Computed values

crystal; symmetry; system; functional; remark; result
gas-phase fragmentation of SiH2(NH2)2⁺ to H⁺ and neutral SiH(NH2)2; -; -; ωB97M-V//ωB97X-D3(BJ); not checked against measurements; dissociation energy (T = 0 K) 8.41 eV
the reaction CH2CHC(O)CHCCHC* → CH2CHCO* + CHCCHC* on Rh(111); -; -; optB88-vdW//rev-vdW-DF2; the same calculation in rev-vdW-DF2 missed its lab check; ETS − EIS, with the adsorbed reactant as initial state 1.11 eV
gaseous IrHCl3; -; name: trichlorohydridoiridium; ωB97M-V//ωB97X-D3(BJ); spin-contaminated; "Ir 5d AO contribution to the ionized MO (vertical ionization) 49 %; Cl 3p AO contribution to the ionized MO (vertical ionization) 49 %; r.m.s. radius of the orbital that loses an electron on vertical ionisation 1.9 Å"
a-Al2O3 (7.2 OH nm⁻²) with adsorbed Mo(C6H6) formed from Mo(C6H6)2 by release of C6H6; -; reaction Mo(C6H6)* + H2 → Mo(H2)* + C6H6 (with the co-reactant's H-H bond parted), 10 Pa gas pressure, 1.11 nm² cell; transition-state theory on r2SCAN+rVV10; "not checked against measurements; a higher saddle may lie on the way; a lower path may exist; a spin crossing wasn't calculated; an upper limit; its electronic state is in doubt; one patch of a glass that a learned potential made; the adsorbed product is no minimum; the precursor's own reaction is doubtful; the products lie above the transition state; the slab has a lower form"; "log10 of the net rate per site in s⁻¹ at 150 °C, ignoring competing reactions -4.1; log10 of the net rate per site in s⁻¹ at 250 °C, ignoring competing reactions -1.8; log10 of the net rate per site in s⁻¹ at 350 °C, ignoring competing reactions -0.4; log10 of the net rate per site in s⁻¹ at 450 °C, ignoring competing reactions 0.5"
surface reaction CH3C(ads) → CH3(ads) + C(ads) on Si-terminated MnP-type RhSi(011) (indexed with b < a < c); -; -; harmonic transition-state theory on r2SCAN+rVV10//rev-vdW-DF2; the same calculation in rev-vdW-DF2 missed its lab check on barriers; "log10 of the forward rate constant in s⁻¹ at 200 °C -5.8; log10 of the forward rate constant in s⁻¹ at 300 °C -2.4; log10 of the forward rate constant in s⁻¹ at 400 °C 0.0; log10 of the reverse rate constant in s⁻¹ at 300 °C, per site at unit coverages -3.1"
zinc–osmium neutral-atom pair in isolation; -; energy: CM frame, scattering: classical, potential: repulsive part, state: lowest found; scalar-relativistic MP2; not checked against measurements; transport cross-section σtr at E = 100 eV 4.40 Å²
gas-phase ligand exchange Ru(CH3)Cp(CO)2 + AlH3 → RuH(CH3)(CO)2 + AlH2Cp; -; -; transition-state theory with Eckart tunneling on ωB97M-V//ωB97X-D3(BJ); "not checked against measurements; in ωB97M-V at 300 °C it's limited by the products' separation, so only an upper bound"; "log10 of the high-pressure-limit rate constant (cm³ molecule⁻¹ s⁻¹) at 100 °C -26.7; log10 of the high-pressure-limit rate constant (cm³ molecule⁻¹ s⁻¹) at 200 °C -22.3; log10 of the high-pressure-limit rate constant (cm³ molecule⁻¹ s⁻¹) at 300 °C -19.5; log10 of the high-pressure-limit rate constant (cm³ molecule⁻¹ s⁻¹) at 400 °C -17.8"
Pt5AlP; P4/mmm; r2SCAN-relaxed structure; HSE06 hybrid DFT; -; "ρ₀λ product along a (constant mean free path approximation) 57.0 ×10⁻¹⁶ Ω m²; ρ₀λ product along c (constant mean free path approximation) 33.9 ×10⁻¹⁶ Ω m²; ρλ (constant λ, from direction-averaged σ) 46.4 ×10⁻¹⁶ Ω m²"
amorphous In2O3; -; O atom (bonded to 4 In at 2.06 to 2.34 Å), defect-free, quenched sample 3; r2SCAN with semicore states; "such values missed their lab check; a learned potential made the glass"; C_Q(¹⁷O) 2.74 MHz
bare ruthenium(0001); -; "reaction Hf(NMe2)4 → C8H23HfN4* + H* (by C-H scission; Hf(NMe2)4 = tetrakis(dimethylamido)hafnium) at a full inhibitor layer of butylphosphonic acid (bound by BuPO3H2 → PC4H10O3* + ½ H2; 5.7 per nm²), less one molecule per cell,, 10 Pa gas pressure, 1.57 nm² cell"; transition-state theory on optB88-vdW//r2SCAN+rVV10; "not checked against measurements; from a constrained structure, not a true saddle; the final products' energy is unknown; the reference layer relaxed to a lower form; with estimated vibrations"; "log10 of the net rate per site in s⁻¹ at 150 °C, ignoring competing reactions -49.6; log10 of the net rate per site in s⁻¹ at 250 °C, ignoring competing reactions -41.4; log10 of the net rate per site in s⁻¹ at 350 °C, ignoring competing reactions -35.8"
Ta2Co; I4/mcm; r2SCAN-relaxed structure; LAK + Boltzmann transport with a constant mean free path; the same calculation in r2SCAN missed its lab check; "ordinary RH at 295 K (H ∥ a, low-field limit, negative if electron-like) 1.36 ×10⁻¹⁰ m³/C; ordinary Hall resistivity per unit field ρH/B at 295 K for weak B along c (negative for electron-like conduction) -3.11 ×10⁻¹⁰ m³/C; direction-averaged ordinary low-field Hall coefficient RH at 295 K (negative for electrons) -0.130 ×10⁻¹⁰ m³/C"
lone Cu adatom on the Zn-alloyed W(110) surface, with Zn in 25% of top-layer sites; -; -; transition-state theory on RPBE with r2SCAN+rVV10's prefactor; "not checked against measurements; the added element's arrangement is assumed; the prefactor is assumed, and may be tenfold off"; "site-exchange rate per path with a top-layer atom, 25 °C 14 s⁻¹; site-exchange rate per path with a top-layer atom, 100 °C 2300 s⁻¹; site-exchange rate per path with a top-layer atom, 250 °C 770000 s⁻¹; site-exchange rate per path with a top-layer atom, 400 °C 1.9e+07 s⁻¹"
perovskite SrHfO3 with 2 La for Sr and 1 Sr vacancy in 8 formula units; -; lowest arrangement found, stress-free, space group Pm, pseudocubic axes a ≤ b ≤ c, single domain at 0 K and fixed strain; r2SCAN+rVV10 with PBEsol's Born charges and ε∞; not checked against measurements; "effective dielectric constant along the b axis over a ±1 MV/cm field range 28.7; induced dipole moment per unit volume along b at 1 MV/cm (dielectrically stiffer sense) 2.43 μC/cm²; energy stored per unit volume in a 1 MV/cm field along the stiffer of the ±b directions 1.20 J/cm³; induced polarisation along the b axis at 1 MV/cm (softer polarity) 2.48 μC/cm²; energy storage density at 1 MV/cm along b, in the softer direction 1.24 J/cm³"
the reaction Al(Me-amd)(C2H5)* → Al(C2H5)* + Me-amd* on Al/Ni-terminated NiAl(110); -; Me-amd: N,N'-dimethylacetamidinate; rev-vdW-DF2; this method puts whole depositions too far uphill; energy of reaction with all species adsorbed separately 0.43 eV
vaporization of 1/2 Al2I6(s) as AlI3(g); -; molecular crystal, space group P21/c, Z = 2 in the primitive cell; r2SCAN-D4//rev-vdW-DF2; the same calculation in rev-vdW-DF2 missed its lab check on differences between like compounds; "magnitude of the static lattice energy (vibrations neglected) 98.7 kJ/mol; enthalpy of sublimation at 298 K 93.9 kJ/mol"
boron–gold neutral-atom pair in isolation; -; energies in the center-of-mass system, collision at zero impact parameter, lowest state found; scalar-relativistic PBE0; not checked against measurements; "classical turning point at 1 eV 1.435 Å; classical turning point at 3 eV 1.374 Å; classical turning point at 10 eV 1.241 Å; classical turning point at 30 eV 1.062 Å; classical turning point at 100 eV 0.838 Å; classical turning point at 300 eV 0.634 Å"
fluorinated (010)-oriented beta-phase Ga2O3, fluorine areal density 11.6×10¹⁴ cm⁻²; -; reaction Ga(C2H5)* + F* + Zn(C2H5)2(g) → Ga(C2H5)2* + ZnF(C2H5)(g) at a top Ga atom (originally bonded to 3 F and 2 O), 1.37 nm^2 surface supercell; RPBE//r2SCAN+rVV10; "not checked against measurements; a state may be metastable; the surface is metastable, as it has a lower form"; ΔE_uptake of the ligand 0.36 eV
TaNCl4_ad on N-term. ε-TaN(10-11); -; -; RPBE//rev-vdW-DF2; "the same calculation in rev-vdW-DF2 missed its lab check; some starts fell apart, so it may be short-lived"; formation energy taking Ta(s), HCl(g), NH3(g) and H2(g) as the reference states -5.43 eV
cubic diamond (C); -; Al at a substitutional site (Al_C), charge state +1, 2 unpaired electrons, free-carrier scattering neglected; PBEsol (partly with r2SCAN force constants) + T-matrix and Boltzmann transport; "the same calculation in r2SCAN missed its lab check on dopants that give free carriers; leaves out scattering by the defect's spin or reorientation; rough, as its spin state depends on the k-points"; "critical defect concentration for a 10% drop in κL at 300 K 1.5e+18 cm^-3; critical defect concentration for a 50% drop in κL at 300 K 2.3e+19 cm^-3"
A-type La2O3; -; Zr substituting for La (Zr_La), energetically preferred configuration in each charge state; HSE06 hybrid DFT; not checked against measurements; "charge-state +1 relaxation volume, Fermi level pinned to the valence band edge -8.6 Å³; relaxation volume (charge state +1, electron reservoir at the CBM) -7.8 Å³; dE_f/dε_∥ ((001) biaxial strain, tension positive, charge state +1, EF = E_VBM) 110 meV/%; strain sensitivity of the defect formation energy under [100] uniaxial tensile stress, signed minimum over orientations (q = +1, Fermi level at VBM) -2 meV/%; formation energy change per unit tensile strain under [100] uniaxial stress, highest value over orientations, q = +1, EF at the valence band maximum 61 meV/%"
m-HfO2; -; As substituting for O (As_O), charge 0, spin 1/2, on the O site with 3 Hf at a mean 2.08 Å, about C1 symmetry, nucleus: O with 3 Hf at 2.07 to 2.21 Å, 2.59 Å from the atom with the most spin; PBEsol on HSE06 geometries; this charge is never the stable one; "isotropic ¹⁷O HFCC -15.3 MHz; ¹⁷O dipolar hyperfine coupling T (A∥ = a_iso + 2T) -7.76 MHz; Voronoi spin population of the atom 0.052 electrons"
gas-phase reaction AlBr2Cl → AlBr2 + Cl; -; -; a collision-limit estimate on PBE0-D3(BJ) with Lindemann falloff; not checked against measurements; log10 of the upper limit to the rate constant in s⁻¹ at 300 °C in 100 Pa of N2 -28.0
cubic AlSb; -; Cu in an interstitial position (Cu_i); HSE06 hybrid DFT; "a lower state may be missing; the guest may have taken a host atom's site; spin-orbit coupling matters here, and is left out; less sure for a partly filled d or f shell; this method missed its lab check"; "ε(+/−) − Ev 1.25 eV; Ec − ε(+/−) 0.51 eV"
the gas-phase reaction LaCl2(OSiMe3) → LaCl2 + OSiMe3; -; -; a collision-limit estimate on CCSD(T)//PBE0-D3(BJ); not checked against measurements; "log₁₀ of the upper-bound high-pressure-limit rate coefficient in s⁻¹ at 200 °C -43.4; log₁₀ of the upper-bound high-pressure-limit rate coefficient in s⁻¹ at 300 °C -32.5; log₁₀ of the upper-bound high-pressure-limit rate coefficient in s⁻¹ at 400 °C -24.8"
alpha-GaN; -; Ga self-interstitial (Ga_i), defect charge of +3; r2SCAN meta-GGA; such values missed their lab check, which had only other elements; "Ga 2p XPS binding energy shift from the pristine host (initial-state approximation, one atom 0.0 Å away from the defect center) 3.13 eV; average change in gallium 2p binding energy from its perfect-crystal value for 3 atoms 2.4 Å from the defect center (initial-state approximation) 1.97 eV; average change in gallium 2p binding energy from its perfect-crystal value for 3 atoms 2.6 Å from the defect center (initial-state approximation) 1.65 eV"
bare Cu(111); -; Cl atom (bonded to 3 Cu of the surface) of adsorbed atomic Cl, coverage 1.14 per nm²; r2SCAN+rVV10; -; "shortest Cl–Cu bond length to the surface 2.35 Å; longest Cl–Cu bond length to the surface 2.36 Å; vertical position with respect to the top non-H surface atom prior to adsorption 1.9 Å"
Ni2Si; Pnma; interstitial C diffusion; PBEsol on rescaled r2SCAN geometries; not checked against measurements; "Em (3D diffusion, without ZPE) 1.38 eV; migration energy Em for three-dimensional diffusion including r2SCAN ZPE 1.35 eV"
AlMe2Cl on the clean (110) surface of niobium; -; adsorbed as the whole molecule, 0.81 per square nanometre; rev-vdW-DF2; at best metastable, as a reacted form is lower in r2SCAN+rVV10; shortest interfacial Cl-Nb bond, adsorbate Cl to substrate Nb 2.51 Å
threefold-coordinated N with a dangling bond (bonded to three Al) near the Al2O3/Al0.25Ga0.75N(0001) interface; -; 1.1 Å into the Al0.25Ga0.75N from interface 2, the N face, (000-1), of Al0.25Ga0.75N against Al2O3, total charge 0, reaction: N• + H2 → N-H + H; RPBE; "one path at one site in one model; the start was held apart, and is no minimum; the H2 is bound to the site; the released atom ends up bonded, not free; not checked against measurements"; initial-state energy on the reaction path, measured from the bare neutral dangling bond and isolated H2 0.86 eV
COS/RuAl(110) adsorption system with a bare substrate; -; adsorbed as the whole molecule, 1.00 per square nanometre; vdW-DF2; at best metastable, as a reacted form is lower in r2SCAN+rVV10; shortest interfacial C-Ru bond, adsorbate C to substrate Ru 2.03 Å
an O vacancy near the interface of amorphous Al2O3 on amorphous In3GaZn2O8; -; 5.4 Å into the amorphous In3GaZn2O8 from interface 1, at a site bonded to 3 In + 1 Zn; HISS; "one site in one model; the glass itself may hold the carrier; a nearby site is lower; a lower state of another sort isn't counted; not converged with the cell's size; a lower structure may be missing; the same calculation in HSE06 missed its lab check"; (+2/0) charge transition level above the VBM of amorphous In3GaZn2O8 2.97 eV
gallium–niobium neutral-atom pair in isolation; -; energies in the center-of-mass system, collision at zero impact parameter, lowest state found; scalar-relativistic Hartree-Fock; not checked against measurements; "classical turning point at 1 eV 2.118 Å; classical turning point at 3 eV 1.948 Å; classical turning point at 10 eV 1.682 Å; classical turning point at 30 eV 1.394 Å; classical turning point at 100 eV 1.090 Å; classical turning point at 300 eV 0.836 Å"